{"formula": "orthorhombic ordered GeS₀.₅Te₀.₅", "sg": "#26", "case": "two-dimensional (2D) nanosheet, 2L", "xc": "HISS", "effective mass of electrons [m0]": 0.57}
{"formula": "monoclinic CoAsO₄", "sg": "#12", "xc": "r²SCAN+D3(BJ)", "effective mass of electrons [m0]": 1.12}
{"formula": "TlIn2WO3F3", "sg": "R3", "xc": "DFT-PBEsol", "effective mass of electrons [m0]": 0.55}
{"formula": "tetragonal CaAl₂Te₄", "sg": "#125", "xc": "HSE03", "effective mass of electrons [m0]": 0.25}
{"formula": "tetragonal B₂NP", "sg": "#115", "xc": "DFT-PBEsol", "remark": "doubtful", "effective mass of electrons [m0]": 0.31}
{"formula": "orthorhombic Ge₂Sn₂Se₃Te", "sg": "#38", "xc": "DFT-r2SCAN", "effective mass of electrons [m0]": 0.23}
{"formula": "InAlSe3", "sg": "R3m", "case": "sheet, 1 layer", "xc": "TASK", "effective mass of electrons [m0]": 0.49}
{"formula": "monoclinic ZnCdSn₂S₂Cl₄", "sg": "#12", "xc": "r²SCAN+rVV10", "effective mass of electrons [m0]": 0.70}